ScPt2Zn (space group P4/mmm, no. 123); DFT (LDA) (remark: doubtful); mean Fermi speed 7.355 10⁵ m/s
L12 Pt3Ag, -1% strain applied along the [110] axis; DFT (LDA); mean Fermi speed 4.187 10⁵ m/s
ordered GaTe0.5S0.5 (space group P4/mmm, no. 123), at 3 GPa; DFT (r2SCAN); mean Fermi speed 9.440 10⁵ m/s
NbAu2 (space group P6/mmm, no. 191), (11-20) in-plane biaxial strain of -4.5%; DFT (LDA) (remark: doubtful); mean Fermi speed 5.410 10⁵ m/s
KTmS2 (space group R-3m, no. 166); LDA+U; mean Fermi speed 1.070 10⁵ m/s
FeAu (space group P4/mmm, no. 123); DFT (r2SCAN) (remark: doubtful); mean Fermi speed 5.031 10⁵ m/s
SiPd2 (space group I4/mmm, no. 139), sheared by +1.12% between the [100] and [001] axes; DFT (LDA) (remark: doubtful); mean Fermi speed 7.654 10⁵ m/s
AuCu3-type uranium trialuminide, +0.75% strain applied along the [001] axis; DFT (r2SCAN) (remark: not the ground state; doubtful); mean Fermi speed 3.963 10⁵ m/s
W2RuPt (space group P4/mmm); DFT (r2SCAN); mean Fermi speed 6.602 10⁵ m/s; Hill shear modulus 177.4 GPa; VRH Young's modulus 451.1 GPa; elastic tensor component C11 466.8 GPa; elastic tensor component C12 299.3 GPa; elastic tensor component C13 220.3 GPa
RuPtRhAl (space group F-43m, no. 216), fixed RuPtNiAl cell; AM05; mean Fermi speed 2.253 10⁵ m/s
B11 TiAg (space group P4/nmm, no. 129), +1.6% strain applied along the [110] axis; DFT-PBEsol (remark: doubtful); mean Fermi speed 3.745 10⁵ m/s
TaCu2 (space group Immm, no. 71); hybrid DFT (HSE06); mean Fermi speed 6.261 10⁵ m/s
GaAlNSb (space group P3m1, no. 156); BEEF-vdW (remark: doubtful); mean Fermi speed 5.227 10⁵ m/s
WCo2Ni (space group P4/mmm), -1.2% uniaxial strain along [001]; r2SCAN+rVV10; mean Fermi speed 2.405 10⁵ m/s
B2 AgLa; optB88-vdW; mean Fermi speed 4.475 10⁵ m/s; Hill shear modulus 17.51 GPa; shear sound speed (polycrystalline) 1.529 km s⁻¹; ΘD (elastic) 170.4 K; vs experiment: Debye temperature = 125 K (cubic, calorimetric)
RuPd3 (space group Pm-3m); DFT (r2SCAN) (remark: doubtful); mean Fermi speed 3.453 10⁵ m/s